{"compound": "OsAl2", "space_group": "I4/mmm, tetragonal", "system": "valence-band holes", "method": "r²SCAN+SOC", "remark": "The undoped crystal's own electrons and holes change the coefficient by 10 μV/K or more up to 10¹⁸ per cm³ at 600 K and up to 10¹⁹ at 900 K, and the second set's often at heavier doping and lower temperature too. Those values hang on the gap, and on giving electrons and holes the same relaxation time. HSE06 gives these bands a gap of 1.05 eV", "absolute Seebeck coefficient S(T = 300 K) at doping level N = 1e+18 cm⁻³ [μV/K]": 446, "absolute Seebeck coefficient S(T = 300 K) at doping level N = 1e+19 cm⁻³ [μV/K]": 252, "absolute Seebeck coefficient S(T = 300 K) at doping level N = 1e+20 cm⁻³ [μV/K]": 93, "absolute Seebeck coefficient S(T = 300 K) at doping level N = 1e+21 cm⁻³ [μV/K]": 44}